Simulation summary

Crystal & Symmetry & Theory & Result \\
\hline
Ba2CaSe3 & P-3m1 & r2SCAN+rVV10 shifted to the HSE06 gap & refractive index perpendicular to the c axis at 589 nm 2.34; refractive index for 589 nm light polarised parallel to the c-axis 2.36 \\
Ni3TeO6 & R3 & r2SCAN+U & density of states effective mass for electrons 0.39 m_e; effective density of states for electrons at room temperature 6.1e+18 cm⁻³; splitting between the lowest CB and the next like-spin CB 1.40 eV; m_h 6.4 m_e; DOS effective mass m*_DOS (holes) 12 m_e; effective density of states in the valence band at room temperature 1e+21 cm⁻³ \\
ZnPtRh2O6 & Cmmm & r2SCAN & absorption cross section per particle volume (C_abs/V) for a small sphere immersed in water, 400 to 700 nm 8.9 μm²/μm³; absorption cross section per particle volume (C_abs/V) for a small sphere immersed in water, 700 to 1350 nm 11 μm²/μm³ \\
NbRhZn & Imm2 & r2SCAN & mean atoms-in-molecules (AIM) basin volume for Nb 14.1 Å3; mean atoms-in-molecules (AIM) basin volume for Rh 17.9 Å3; mean atoms-in-molecules (AIM) basin volume for Zn 13.0 Å3 \\
Y2PtSn4 & Amm2 & r2SCAN & number of electrons in occupied 5p states per Sn atom 2.8; barycentre of the filled part of the Sn 5p band referenced to the Fermi energy -3.09 eV \\
BaCaTe2 & R-3m & r2SCAN+rVV10 & E_above_hull 25 meV per atom; E_coh 4.36 eV/atom; calculated density 4.82 g/cm³; formation energy per atom including spin-orbit coupling -1.987 eV/atom \\
ScRhIrZn & Pmmm & r2SCAN & elastic stiffness constant C11 243 GPa; elastic stiffness constant C12 155 GPa; elastic stiffness constant C13 153 GPa; elastic stiffness constant C22 271 GPa; elastic stiffness constant C23 122 GPa; elastic stiffness constant C33 280 GPa \\
CuNi3O4 & Cmmm & r2SCAN & average spin moment per Cu atom including induced moments 0.75 Bohr magnetons \\
Cs2ThW3O12 & R-3m & r2SCAN & heat of formation -2.6 eV/atom \\
Sc4SnSiC2 & P-6m2 & r2SCAN & optical reflectivity R at 450 nm 45 %; optical reflectivity R at 550 nm 55 %; optical reflectivity R at 633 nm 55 %; optical reflectivity R at 650 nm 55 % \\
MoCrGaC & P63mc & r2SCAN & bare Drude plasma energy 2.56 eV; lowest of the three principal unscreened plasma energies 1.07 eV; position of the lowest plasmon resonance 19.93 eV; solar absorptance of an opaque sample 45 %; daylight transmission at 10 nm thickness 24 %; energy width ΔE of the hyperbolic window 0.00 eV \\
NaLi3Pa4O12 & Im-3 & r2SCAN & mean atoms-in-molecules (AIM) basin volume for Na 9.3 Å3; mean atoms-in-molecules (AIM) basin volume for Li 3.7 Å3; mean atoms-in-molecules (AIM) basin volume for Pa 15.8 Å3; mean atoms-in-molecules (AIM) basin volume for O 15.7 Å3 \\
C8H7FO3 & C2 & r2SCAN+rVV10 & energy separation ΔE to the next valence band 0.01 eV \\
AgBiCo2F8 & Cmmm & r2SCAN+U & conduction-band effective mass 1.20 m_e \\
LaY2N3 & C2/m & r2SCAN & average La Bader charge 1.78 e; average Y Bader charge 1.98 e; average N Bader charge -1.91 e \\
CuCrHfS4 & P2/m & r2SCAN & average spin moment per Cr atom including induced moments 3 Bohr magnetons \\
Ba2Au3Si & Pmm2 & r2SCAN & DOS at E_F 0.51 per eV per atom \\
In4SnBi & Pmmn & r2SCAN & imaginary part of the interband dielectric function at 0.5 eV 171; imaginary part of the interband dielectric function at 0.75 eV 115; imaginary part of the interband dielectric function at 1 eV 89; imaginary part of the interband dielectric function at 1.25 eV 59; imaginary part of the interband dielectric function at 1.5 eV 44; imaginary part of the interband dielectric function at 2 eV 21 \\
K3Ca2PaSe6 & C2/m & r2SCAN+rVV10 shifted to the HSE06 gap & n(589 nm, E ⊥ ab) 2.23; refractive index along the b axis at 589 nm 2.34; index of refraction for a-polarized light (589 nm) 2.34 \\
Pb2BiSbO8 & Cmmm & r2SCAN & E_above_hull 56 meV per atom; E_coh 3.95 eV/atom; calculated density 8.59 g/cm³; formation energy per atom including spin-orbit coupling -1.092 eV/atom \\
TlCuPuSe3 & Cmcm & r2SCAN+rVV10 & E_above_hull 0.0 meV per atom; E_coh 4.09 eV/atom; calculated density 8.09 g/cm³; formation energy per atom including spin-orbit coupling -1.023 eV/atom \\
Zr4GaC2 & Cmcm & r2SCAN & DOS at E_F 0.47 per eV per atom \\
KCuSe3 & C2/c & r2SCAN+rVV10 & heat of formation -0.5 eV/atom \\
Cs2TlAsBr6 & Fm-3m & r2SCAN+rVV10 & heat of formation -1.2 eV/atom \\